Crystal & Symmetry & System & Method & Remark & Result \\
\hline
PtBr2I2 & C2/m & Cr substituting for Pt, 1 in 5 & HSE06+D3(BJ) & doubtful: the moment doesn't fit the electron count, so bands are partly filled on this k-mesh & calculated maximum gap around the Fermi energy 0.912 eV; calculated HOMO-LUMO energy gap ΔEHL 0.000 eV; total magnetic moment per cell 2.75 Bohr magnetons; largest local magnetic moment (spin contribution) 3.060 Bohr magnetons \\
rubidium magnesium iron hydride (Rb2MgFeH6) & P-3m1 & (11-20) slab, thickness t = 9.0 Å & LAK & - & calculated band gap Eg 0.92 eV \\